First-principles data

We ran HSE06 hybrid DFT on the (110) surface of Sc3Ru2Au in P4/mmm (9.2 Å film) and found that its N(E) within ~0.2 eV of E_F is 0.495 states/eV per atom.
When PbLi2GeSe4(100) surface in I-42m (film 10.3 angstroms in thickness) is calculated with DFT (PBEsol), the electron affinity χ is 4.3 eV.
When Al2SiTe(110) surface in I-42d (film 18.9 angstroms in thickness) is calculated with optB88-vdW, the valence band maximum below the vacuum level is 5.0 eV.
We ran DFT (PBEsol) on In incorporated on the Ta sublattice (InTa) in AlTa2C MAX phase (substitution level 1/16) and found that its energy of substitution is 3.7 eV.
We ran HSE06 hybrid DFT on a neutral Ti-on-Sn antisite (TiSn) in SnTi2 in I4/mmm (tin-rich, 27 atoms/cell) (remark: doubtful: it includes the strain energy of another functional's geometry) and found that its ΔE_f is 1.3 eV.
We ran vdW-DF-cx on Al5Ti(100) surface in C2/m (film 11.7 angstroms in thickness) and found that its calculated bandgap is 0.0 eV.
We ran HSE06 hybrid DFT on ordered In0.375Ga0.125Al0.5As in Pm and found that its formation energy per atom is -0.5 eV atom⁻¹.
When Ag incorporated on the Cd sublattice (AgCd) (site 3 of 3) in HfGa2Cd3O8 in P1 (substitution level 1/6) is calculated with HISS (remark: doubtful), the calculated largest energy gap near the Fermi level is 2.171 eV.